Compound & Case & Theory & Remark & Shift in carbon 1s binding energy from that of carbon bonded to 3 H and one C and lying 1.50 Å from its heavy neighbour in gaseous acetylacetone (Hacac) [eV] \\
\hline
dried amorphous SiO2, with strained, exposed Si and 1.4 free OH per nm² & C atom (bonded to 3 H and C; one of 2 alike) of intact adsorbed acetylacetone (enol), coverage 0.69 per nm² & HSE06 ΔSCF on r2SCAN+rVV10 geometries & not checked against measurements; one small patch, and a learned potential made the glass; the surface is metastable, as it has a lower form; at best metastable, as a reacted form is lower & 0.43 \\